Calculated properties

| formula | symmetry | theory | result | expt. |
|---|---|---|---|---|
| Li2NiF4 | P4122 | r2SCAN | density 3.51 g/cm³; energy above competing phases 3 meV/atom; cohesive energy 4.39 eV/atom | Li2NiF4 (inverse spinel, Fd-3m): density = 3.44 g/cm³ |
| Bi2B3O6(PO4) | C2 | r2SCAN | mass that the first step gives off as O2 3.7 % | - |